{"formula": "Σ3 (112)[1-10] symmetric tilt CSL boundary in CsCl-type IrAl with Ir substituted by Ag", "case": "solute on the Ir site 1.4 Å away from the interface plane, boundary area of 0.88 nm² per solute atom", "xc": "r2SCAN meta-GGA", "remark": "not checked against measurements", "segregation energy from a substitutional site in bulk IrAl (negative if bound) [eV]": -0.76}